Simulation summary

1. MnAl₂Te₄ (space group I-4): r2SCAN+rVV10 elastic modulus c16 0.9 GPa
2. ScAu₆In (space group C2/m): r2SCAN elastic modulus c11 180 GPa, elastic modulus c12 119 GPa, elastic modulus c13 103 GPa, elastic modulus c22 155 GPa, elastic modulus c23 118 GPa, elastic modulus c33 152 GPa